Calculated properties

formula	system	functional	remark	result
interstitial O near the interface of amorphous HfO2 on amorphous In3GaZn2O8	0.5 Å into the amorphous In3GaZn2O8 from interface 2, bonded to 1 Hf + 1 O + 2 Zn at charge 0, bonded to 2 Hf + 1 Zn at charge -2	HSE	one site in one model; the defect moves or rebonds away from this site	net spin moment (charge state -2) 0.00 μB; length of the O atom's shortest bond, to Zn (charge state -2) 1.983 Å; intrinsic atomic orbital (IAO) charge of the O atom (charge state -2) -0.90 e
interstitial H near the interface of SiO2 on GaN(1-100)	0.1 Å into the amorphous SiO2 from interface 1, bonded to 1 O at charge +1, bonded to 1 Si at charge -1	HSE	one site in one model	net spin moment (charge state -1) 0.00 μB; length of the H atom's shortest bond, to Si (charge state -1) 1.438 Å; intrinsic atomic orbital (IAO) charge of the H atom (charge state -1) -0.15 e
V_O–N complex near the m-HfO2(001)/a-SiO2 interface	0.6 angstroms inside the SiO2 (amorphous) from interface 1	HSE	one site in one model	net spin moment (charge state -1) 0.00 μB; length of the N atom's shortest bond, to Si (charge state -1) 1.673 Å; intrinsic atomic orbital (IAO) charge of the N atom (charge state -1) -1.11 e
missing O atom with 2 H atoms added, near the boundary of amorphous ZrO2 on amorphous Al2O3	0.1 angstroms inside the Al2O3 (amorphous) from interface 1	HSE	one site in one model	net spin moment (charge state +1) 1 μB; largest Hirshfeld spin of one atom, on Zr (charge state +1) 0.41 μB
O vacancy in the near-interface region of SiO2 on polar-face Al0.25Ga0.75N	1.8 Å into a-SiO2, interface 2 = N-face (000-1) Al0.25Ga0.75N in contact with SiO2, site bonded to 1 Ga + 1 Si	HSE	one site in one model; the defect moves or rebonds away from this site	net spin moment (charge state +2) 0.00 μB; shortest distance across the vacancy, Si-Ga (charge state +2) 3.05 Å
near-interface Si vacancy in Si3N4/Si(001)	3.8 Å into the Si from interface 1, at a site bonded to 4 Si	HSE	one site in one model	net spin moment (charge state +2) 0.00 μB; shortest distance across the vacancy, Si-Si (charge state +2) 2.45 Å
near-interface hydrogen interstitial in HfO2/SiO2/strained Si0.75Ge0.25(001) (lattice-matched in plane to Si)	1.4 Å from the upper (001) face of Si0.75Ge0.25, interface 1, into amorphous SiO2, bonded to 2 Si (charge +1) or 1 Si (charge -1)	HSE	one site in one model; its rebonding leaves an atom further out short of a bond	net spin moment (charge state -1) 0.00 μB; length of the H atom's shortest bond, to Si (charge state -1) 1.499 Å; intrinsic atomic orbital (IAO) charge of the H atom (charge state -1) -0.19 e
As on Ga's site near the interface of HfO2 on GaAs(110)	1.1 Å into the GaAs from interface 2, the lower (110) face of GaAs against HfO2, at a site bonded to 3 As + 1 O	HSE	one site in one model; the defect moves or rebonds away from this site	net spin moment (charge state -4) 0.00 μB; length of the As atom's shortest bond, to As (charge state -4) 2.423 Å; intrinsic atomic orbital (IAO) charge of the As atom (charge state -4) -0.17 e
one H atom on free-standing monolayer 1H-WS2 with two S vacancies, one in each face and as close as they can be	where it lands	rev-vdW-DF2 on r2SCAN+rVV10 geometries	-	net spin moment 1 μB
a Ga vacancy near the interface of HfO2 on GaN(0001)	0.9 Å into the GaN from interface 1, the Ga face, (0001), of GaN against HfO2, at a site bonded to 3 N + 1 O	HSE	one site in one model	net spin moment (charge state -1) 2 μB; shortest distance across the vacancy, O-N (charge state -1) 3.42 Å; largest Hirshfeld spin of one atom, on N (charge state -1) 0.76 μB
Hf_Si close to the SiO2–Si3N4 interface	site in the amorphous SiO2 film, 1.3 Å off interface 2, bonds to 1 nitrogen and 3 oxygen	HSE	one site in one model	net spin moment (charge state 0) 0.00 μB; length of the Hf atom's shortest bond, to O (charge state 0) 1.914 Å; intrinsic atomic orbital (IAO) charge of the Hf atom (charge state 0) 1.59 e
an O vacancy near the interface of amorphous La2O3 on amorphous SiO2	4.9 Å into the amorphous La2O3 from interface 1, at a site bonded to 4 La	HSE	one site in one model	net spin moment (charge state +1) 1 μB; shortest distance across the vacancy, La-La (charge state +1) 4.68 Å; largest Hirshfeld spin of one atom, on La (charge state +1) 0.24 μB
interstitial H near the interface of Hf0.5Zr0.5O2/SiO2 on Si(001)	1.3 Å into the amorphous SiO2 from interface 1, the upper (001) face of Si against SiO2, bonded to 1 Si at charge +1, bonded to 1 Si at charge -1	HSE	one site in one model; its rebonding leaves an atom further out short of a bond	net spin moment (charge state 0) 1 μB; length of the H atom's shortest bond, to Si (charge state 0) 1.477 Å; intrinsic atomic orbital (IAO) charge of the H atom (charge state 0) -0.16 e; largest Hirshfeld spin of one atom, on Si (charge state 0) 0.48 μB
P on Si's site near the interface of SiO2 on Si(001) (model 3)	d = 1.5 Å from interface 2 into a-SiO2, local coordination 4 × O	HSE	one site in one model	net spin moment (charge state -1) 0.00 μB; length of the P atom's shortest bond, to O (charge state -1) 1.625 Å; intrinsic atomic orbital (IAO) charge of the P atom (charge state -1) 1.31 e
substitutional tin (Sn_Ga) with additional hydrogen near the a-HfO2/a-InGa3Zn2O8 heterointerface	1.2 angstroms inside the InGa3Zn2O8 (amorphous) from interface 1	HSE	one site in one model	net spin moment (charge state +1) 1 μB; largest Hirshfeld spin of one atom, on Sn (charge state +1) 0.39 μB
Si dangling bond (backed by three C) with As in place of the Si near the interface of nitrided SiO2 on the polar faces of 4H-SiC	interface 1 of nitrided SiO2 on Si-face 4H-SiC (0001), 0.7 Å into the 4H-SiC	HSE	one site in one model	net spin moment (charge state 0) 0.00 μB; length of the As atom's shortest bond, to C (charge state 0) 2.019 Å; intrinsic atomic orbital (IAO) charge of the As atom (charge state 0) 0.57 e
Ga vacancy near the pseudomorphic In0.5Ga0.5As/InP(001) interface	5.2 Å inside the In0.5Ga0.5As layer from interface no. 1, 4-fold As coordination	HSE	one site in one model	net spin moment (charge state -3) 0.00 μB; shortest distance across the vacancy, As-As (charge state -3) 3.45 Å
one S atom on free-standing graphene with a single C vacancy whose 3 rim atoms are replaced by N	at the landing position	RPBE-D3(0) on r2SCAN+rVV10 geometries	-	net spin moment 0.99 μB
N-vacancy defect near the interface between Al2SiO5 and GaN(0001)	3.5 Å into the GaN from interface 2 (N-face (000-1) GaN against Al2SiO5), site bonded to 4 Ga	HSE	one site in one model	net spin moment (charge state +1) 0.00 μB; shortest distance across the vacancy, Ga-Ga (charge state +1) 2.90 Å
V_N defect in the interface region of Si2N2O on Si(001)	d = 0.4 Å from interface 1 into a-Si2N2O, local coordination 3 × Si	HSE	one site in one model	net spin moment (charge state +1) 0.00 μB; shortest distance across the vacancy, Si-Si (charge state +1) 2.49 Å
a Ge dangling bond (backed by two Ge and one Si) with added Cl near the interface of SiO2 on relaxed Si0.25Ge0.75(001)	0.5 Å into the Si0.25Ge0.75 from interface 2	HSE	one site in one model	net spin moment (charge state 0) 0.00 μB; length of the Cl atom's shortest bond, to Ge (charge state 0) 2.173 Å; intrinsic atomic orbital (IAO) charge of the Cl atom (charge state 0) -0.29 e
hydrogen interstitial near the interface between orthorhombic Hf0.5Zr0.5O2(100) and amorphous Al2O3	0.9 Å into the orthorhombic Hf0.5Zr0.5O2 from interface 2, bonded to 1 O at charge +1, bonded to 1 Al + 1 Hf + 1 Zr at charge -1	HSE	one site in one model; the H stays a proton, with its electrons on the stack's own atoms	net spin moment (charge state 0) 1 μB; length of the H atom's shortest bond, to O (charge state 0) 1.007 Å; intrinsic atomic orbital (IAO) charge of the H atom (charge state 0) 0.28 e; largest Hirshfeld spin of one atom, on Zr (charge state 0) 0.30 μB
H_i near the interface between amorphous SiO2 and β-Ga2O3(010)	0.0 Å into the β-Ga2O3 from interface 2, bonded to 1 O at charge +1, bonded to 1 Ga at charge -1	HSE	one site in one model; the H stays a proton, with its electrons on the stack's own atoms	net spin moment (charge state 0) 1 μB; length of the H atom's shortest bond, to O (charge state 0) 1.041 Å; intrinsic atomic orbital (IAO) charge of the H atom (charge state 0) 0.39 e; largest Hirshfeld spin of one atom, on Ga (charge state 0) 0.56 μB
vanadium on Zr's site in free-standing monolayer ZrNCl (β)	-	HSE	such sites, shapes and spins missed their lab check	net spin moment (charge -1) 2 μB; distance from the V atom to its nearest neighbour, N (charge -1) 2.09 Å; Bader charge of the V atom (charge -1) 1.79 e